At the r²SCANh level, Ba$_{2}$Bi$_{2}$O$_{2}$Te$_{3}$ in No. 12 shows a computed minimum direct band gap of 1.92 eV, a computed fundamental gap including spin–orbit effects of 1.20 eV, a density of 6.66 g/cm³ and a formation energy ΔE$_{cp}$ relative to the most competing phases of -60 meV atom⁻¹.
According to DFT (PBEsol), rock-salt ZrC in Fm-3m has an electrical resistivity of a square nanowire 8 nm wide at 300 K of 44.0 micro-ohm cm.